First-principles data

compound  symmetry  system  functional  remark  result
cubic Cu3AsO4  P-43m  CB electrons  HSE06 + SOC  -  max. power factor/τ (T = 300 K) 2.4 ×10¹⁰ W/(m K² s); max. power factor/τ (T = 600 K) 6.7 ×10¹⁰ W/(m K² s); max. power factor/τ (T = 900 K) 12 ×10¹⁰ W/(m K² s)
monoclinic AgCdAlTe3  Cm  CB electrons  r²SCAN + SOC  The undoped crystal's own electrons and holes change the coefficient by 10 μV/K or more up to 10¹⁸ per cm³ at 900 K, and the second set's often at heavier doping and lower temperature too. Those values hang on the gap, and on giving electrons and holes the same relaxation time. r2SCAN usually makes a gap too narrow. HSE06 gives these bands a gap of 1.22 eV  max. power factor/τ (T = 300 K) 9.3 ×10¹⁰ W/(m K² s); max. power factor/τ (T = 600 K) 25 ×10¹⁰ W/(m K² s); max. power factor/τ (T = 900 K) 39 ×10¹⁰ W/(m K² s)
monoclinic phosphoryl nitride  Cc  positive charge carriers (holes)  HSE06 + SOC  -  largest ratio of power factor to scattering time at 300 K with a thermopower of at least 100 μV/K in magnitude 9.1 ×10¹⁰ W/(m K² s)
η-Ta2N3  Pnma  holes  r²SCAN + SOC  The undoped crystal's own electrons and holes change the coefficient by 10 μV/K or more up to 10²¹ per cm³ at 300 K, up to 10²¹ at 600 K and up to 10²¹ at 900 K, and the second set's often at heavier doping and lower temperature too. Those values hang on the overlap, and on giving electrons and holes the same relaxation time. r2SCAN can close a real gap. HSE06 gives these bands no gap  max. power factor/τ (T = 300 K) 0.31 ×10¹⁰ W/(m K² s); max. power factor/τ (T = 600 K) 1.5 ×10¹⁰ W/(m K² s); max. power factor/τ (T = 900 K) 3.8 ×10¹⁰ W/(m K² s)